* a free-standing (011) film of 12 cation layers cut from antipolar orthorhombic (Pbca) Hf0.5Zr0.5O2, indexed on a 10.0 × 5.2 × 5.1 Å cell, Hf and Zr in alternate planes, bare: r2SCAN+rVV10 (remark: not checked against measurements; the k-mesh can miss a band edge) electron affinity (E_vac − bulk EC), higher-E_vac face 2.45 eV, electron affinity E_vac − EC (bulk EC, lower of the two faces' vacuum levels) 2.32 eV
* slab model of the orthorhombic Pca21 HfO2 (111) surface (free-standing, 5 cation layers), polar along c, 1 × (2 N in place of 3 O) on each face of the 45 Å² cell: r2SCAN+rVV10 (remark: not checked against measurements; the k-mesh can miss a band edge) Eea relative to the bulk conduction-band edge (positively polarised face) 0.89 eV, χ (bulk CBM, P⁻ surface) 2.37 eV
* free-standing ZrO2 slab (parent phase: antipolar orthorhombic Pbca, orientation: (100), cation layers: 6), indexed with a = 10.1 Å, b = 5.3 Å, c = 5.1 Å, clean slab biaxially strained by -3%: HSE06 on r2SCAN+rVV10 geometries (remark: not checked against measurements; it may have no barrier to the lower form; only metastable; the k-mesh can miss a band edge) electron affinity (E_vac − bulk EC), higher-E_vac face 3.29 eV, electron affinity E_vac − EC (bulk EC, lower of the two faces' vacuum levels) 3.25 eV